Simulation summary

With PET-OMat-S (machine-learned potential), we obtain for Hf substituting for Y in M-YTaO4 in C2/c (1 in 4) a substitution energy E_sub of 1.68 eV.
With r2SCAN, we obtain for vanadium-site Ti (Ti_V) in YVO₄ in I4₁/amd, #141 (1 in 6) (remark: doubtful: it includes the strain energy of another functional's geometry) a substitution energy E_sub of 1.47 eV.
With optB88-vdW, we obtain for Nb-site Bi (BiNb) (site 1 of 5) in Ta₃Nb₅N₈ in Pm, #6 (1 in 10) (remark: doubtful: it includes the strain energy of another functional's geometry) a substitution energy E_sub of 6.17 eV.
Calculations on Ga substituting for Sn (next to 3 Ge and 1 Si) in Sn2SiGe3 in P3m1 (1 in 8) with PBEsol yield a substitution energy E_sub of -0.10 eV.
With MACE-MPA-0 (machine-learned potential), we obtain for C-site B (BC) (site 1 of 4) in HfTa₄NbC₆ in P2/m, #10 (1 in 12) a substitution energy E_sub of -0.14 eV.
With PBE, we obtain for Al-site In (InAl) in zinc-blende AlN (1 in 27) a substitution energy E_sub of 3.53 eV.
Calculations on Zn-site Al (AlZn) (site 1 of 3) in Cd₃Zn₃S₅Te in P3m1, #156 (1 in 9) with PET-MAD-S 1.6+D3(BJ) (machine-learned potential) yield a substitution energy E_sub of 0.28 eV.
With PET-OMat-S (machine-learned potential), we obtain for Li-site Pt (PtLi) (site 1 of 2) in Li₂TaNbO₆ in R3, #146 (1 in 8) a substitution energy E_sub of 6.38 eV.
Calculations on W-site Sb (SbW) in WTaTe₄ in P6̄m2, #187 (1 in 4) with PBE (remark: doubtful: it includes the strain energy of another functional's geometry) yield a substitution energy E_sub of 2.14 eV.
With PBEsol, we obtain for Br-site S (SBr) in RbSn₂AsBr₂ in P6̄m2, #187 (1 in 8) (remark: doubtful) a substitution energy E_sub of 0.96 eV.
Calculations on P-site Ge (GeP) (next to 2 Al and 2 In) in InGaAlP₃ in Imm2, #44 (1 in 15) with MACE-MPA-0 (machine-learned potential) yield a substitution energy E_sub of 1.26 eV.
With rev-vdW-DF2, we obtain for W-site Re (ReW) in NbWS₂Te₂ in P6̄m2, #187 (1 in 4) a substitution energy E_sub of 1.59 eV.
With PET-MAD-S 1.6 (machine-learned potential), we obtain for Ga substituting for Sn in ZrSnTe4 in P-3m1 (1 in 4) (remark: doubtful: it includes the strain energy of another functional's geometry) a substitution energy E_sub of 0.27 eV.
Calculations on Te-site Se (SeTe) in B₂CTe in R3m, #160 (1 in 7) with rVV10 (remark: doubtful) yield a substitution energy E_sub of -1.99 eV.
With r2SCAN, we obtain for Co-site Ga (GaCo) (6-fold site) in cobalt pentlandite (Co₉S₈) (1 in 18) a substitution energy E_sub of 1.57 eV.
With PBEsol, we obtain for As-site Si (SiAs) in Nb₂AsP in Imm2, #44 (1 in 9) (remark: doubtful) a substitution energy E_sub of 0.80 eV.